First-principles data

In the lab, TiH2 (phase not stated) shows a bulk modulus of 142 GPa.
Task: estimate the DFT-r2SCAN result for delta-TiH2.
Answer: d ln μ/d ln V of the magnetic moment μ 4.15 and modulus of hydrostatic compression 148 GPa

Task: estimate the DFT-r2SCAN result for MoCoIr2 (space group Amm2).
Answer: d ln μ/d ln V of the magnetic moment μ 1.87 and modulus of hydrostatic compression 306 GPa